Simulation summary

At the HSE06 (partly with r2SCAN force constants) + T-matrix level, Bi incorporated on the P sublattice in cubic indium(III) phosphide (No. 216) (neutral charge state) (remark: not checked against measurements) shows a resonance frequency for phonon scattering of 1.3 THz. According to HSE06 (partly with r2SCAN force constants) + T-matrix, F incorporated on the O sublattice in bromellite (beryllia) (in the q = +1 charge state) (remark: not checked against measurements; the defect's scattering is probably a little low; a weak resonance can come from the cell's size) has a resonance frequency for phonon scattering of 6.8 THz. At the PBEsol (partly with r2SCAN force constants) + T-matrix level, Be incorporated on the C sublattice in beta-silicon carbide (charge state 0, 2 unpaired spins) (remark: not checked against measurements; leaves out scattering by the defect's spin or reorientation; from a small supercell, whose images affect the defect strongly) shows a resonance frequency for phonon scattering of 3.6 THz. At the HSE06 (partly with r2SCAN force constants) + T-matrix level, Ta on In's site in ZnInGaO4 (R3m) (ordered model, charge +2) (remark: not checked against measurements; the defect's scattering is probably a little low; a weak resonance can come from the cell's size; the real, disordered material conducts heat much less well) shows a resonance frequency for phonon scattering of 1.9 THz. According to HSE06 (partly with r2SCAN force constants) + T-matrix, interstitial Si in c-boron nitride (neutral charge state) (remark: not checked against measurements; from a small supercell, whose images affect the defect strongly) has a resonance frequency for phonon scattering of 5.3 THz. At the r2SCAN + T-matrix level, Fe on Si's site in beta-Si3N4 (P63/m) (charge -2, 4 unpaired electrons) (remark: not checked against measurements; the defect's scattering is probably a little low; a weak resonance can come from the cell's size; leaves out scattering by the defect's spin or reorientation; this method makes the pure crystal's conductivity far too high) shows a resonance frequency for phonon scattering of 3.2 THz. At the r2SCAN + T-matrix level, Pb incorporated on the Ge sublattice in zinc blende GeSi (No. 216) (modeled as ordered, uncharged defect) (remark: not checked against measurements; the real, disordered material conducts heat much less well) shows a resonance frequency for phonon scattering of 1.9 THz. At the HSE06 (partly with r2SCAN force constants) + T-matrix level, H incorporated on the O sublattice in α-aluminium oxide (net charge -1, off-centre H in the optimised geometry, akin to an interstitial with an adjacent vacancy) (remark: not checked against measurements; the defect's scattering is probably a little low; a weak resonance can come from the cell's size) shows a resonance frequency for phonon scattering of 3.8 THz.